First-principles data

r²SCAN run on PtO (P42/mmc) finished: formation energy from the elements = -0.4 eV atom⁻¹ [experimental value: formation enthalpy = -71.18 kJ/mol, or -0.3689 eV/atom (298 K)]
r²SCAN run on zinc nitride Zn2N (R-3m, #166) finished: formation energy from the elements = 0.1 eV atom⁻¹
r²SCAN run on strontium niobium arsenide Sr3Nb2As4 (R-3m, #166) finished: formation energy from the elements = -0.8 eV atom⁻¹
r²SCAN+U run on CaMn6SiO12 (I4_1/acd, #142) finished: net magnetic moment per magnetic atom with unconstrained spin directions = 4.00 μB
r²SCAN run on FePd6Ag (Fm-3m) finished: bulk modulus = 173 GPa
r²SCANh run on Mo2Si2O7 (C2/m, #12) finished: site magnetic moment (max.) = 1.71 μB, spontaneous magnetization = 0.00 T
r²SCAN run on SrSc3As3 (P63/mmc) (remark: the magnetic order is undecided) finished: site magnetic moment (max.) = 0.40 μB, spontaneous magnetization = 0.00 T, absolute spin polarisation at the Fermi level = 0.00 %, energy by which FM order is favored over the best competing order = 0.0 meV per magnetic atom
r²SCAN run on cobalt nickel germanide CoNiGe (P6_3/mmc, #194) finished: atomic volume = 12 Å³/atom
r²SCAN run on cobalt beryllium boride CoBeB (Cc, #9) finished: atomic volume = 8 Å³/atom
r²SCAN+rVV10 run on samarium beryllium scandium sulfide SmBe2ScS5 (Cm, #8) (remark: 4f moments left out) finished: net magnetic moment μ = 0.0 μ_B/atom
r²SCAN+rVV10 run on manganese cobalt arsenide MnCo2As2 (P4mm, #99) finished: ρ = 6.94 g/cc, cohesion energy = 4.07 eV atom⁻¹, D(E_F) = 0.363 per eV per atom
r²SCAN run on CuScSiS4 (I-4, #82) finished: rigidity modulus = 14 GPa, Young's modulus of elasticity = 37 GPa